| Formula | Space group | Case | Method | Result |
|---|---|---|---|---|
| rhombohedral Ba$_3$La$_4$O$_9$ | R3, rhombohedral | magnesium interstitial defect | the study of a defect (r2SCAN, against HSE06's band edges) | defect formation energy at mid-gap under the most favorable growth conditions -0.97 eV; interstitial formation energy at mid-gap (elemental reference) -1.46 eV |
| monoclinic Bi$_7$Ta$_3$O$_{18}$ | C2/m, monoclinic | lead at the bismuth position | the study of a defect (r2SCAN, against HSE06's band edges) | defect formation energy at mid-gap under the most favorable growth conditions -0.04 eV |
| triclinic ordered Sb$_2$Se$_{2.625}$S$_{0.375}$ | P$\bar{1}$, triclinic | silver interstitial defect | the study of a defect (r2SCAN+rVV10, against HSE06's band edges) | defect formation energy at mid-gap under the most favorable growth conditions 0.47 eV; interstitial formation energy at mid-gap (elemental reference) 0.47 eV |
| orthorhombic ZnSn$_2$O$_5$ | Cmcm, orthorhombic | nickel at the zinc position | the study of a defect (r2SCAN, against HSE06's band edges) | defect formation energy at mid-gap under the most favorable growth conditions 0.21 eV; defect formation energy at mid-gap on the lowest-energy site under the most favorable growth conditions 0.21 eV |
| rhombohedral Sc$_3$IrO$_6$ | R$\bar{3}$, rhombohedral | lithium at the iridium position | the study of a defect (r2SCAN, against HSE06's band edges, with one trapped carrier's self-interaction removed) | defect formation energy at mid-gap under the most favorable growth conditions -2.20 eV; defect formation energy at mid-gap on the lowest-energy site under the most favorable growth conditions -2.20 eV |
| rhombohedral ordered MgSe$_{0.75}$S$_{0.25}$ | R3m, rhombohedral | arsenic interstitial defect | the study of a defect (r2SCAN+rVV10, against HSE06's band edges) | defect formation energy at mid-gap under the most favorable growth conditions 2.88 eV; interstitial formation energy at mid-gap (elemental reference) 2.88 eV |
| tetragonal Sr$_2$GaTaO$_6$ | I4/m, tetragonal | oxygen vacancy | the study of a defect (r2SCAN, against HSE06's band edges) | defect formation energy at mid-gap under the most favorable growth conditions 0.75 eV |
| La3InO6 | Cmc21 | interstitial N | the study of a defect (r2SCAN, against HSE06's band edges) | defect formation energy at mid-gap under the most favorable growth conditions 4.57 eV; interstitial formation energy at mid-gap (elemental reference) 3.54 eV |
| orthorhombic Bi$_2$O$_2$S | Pnnm, orthorhombic | gallium interstitial defect | the study of a defect (r2SCAN, against HSE06's band edges) | defect formation energy at mid-gap under the most favorable growth conditions 0.90 eV; interstitial formation energy at mid-gap (elemental reference) -0.96 eV |
| moganite (SiO$_2$) | - | sulfur interstitial defect | the study of a defect (r2SCAN, against HSE06's band edges) | defect formation energy at mid-gap under the most favorable growth conditions 3.83 eV; interstitial formation energy at mid-gap (elemental reference) 3.83 eV |
| δ-GaSe | P63mc | Mg on Ga's site | the study of a defect (r2SCAN+rVV10, against HSE06's band edges) | defect formation energy at mid-gap under the most favorable growth conditions 0.92 eV |
| SrO2 | I4/mmm | K on Sr's site | the study of a defect (r2SCAN, against HSE06's band edges) | defect formation energy at mid-gap under the most favorable growth conditions -0.78 eV |
| gamma-TaON | - | silver interstitial defect | the study of a defect (r2SCAN, against HSE06's band edges) | defect formation energy at mid-gap under the most favorable growth conditions 0.63 eV; interstitial formation energy at mid-gap (elemental reference) 0.63 eV |
| monoclinic K$_2$Pb$_3$I$_8$ | C2/m, monoclinic | sodium at the lead position | the study of a defect (r2SCAN+rVV10, against HSE06's band edges, with one trapped carrier's self-interaction removed) | defect formation energy at mid-gap under the most favorable growth conditions 0.46 eV |
| triclinic Bi$_{28}$Mo$_2$O$_{47}$ | P1, triclinic | nitrogen at the oxygen position | the study of a defect (r2SCAN, against HSE06's band edges) | defect formation energy at mid-gap under the most favorable growth conditions 1.62 eV |
| tetragonal ordered Mg$_{0.5}$Cd$_{0.5}$Se | P$\bar{4}$m2, tetragonal | antimony at the selenium position | the study of a defect (r2SCAN+rVV10, against HSE06's band edges) | defect formation energy at mid-gap under the most favorable growth conditions 1.87 eV |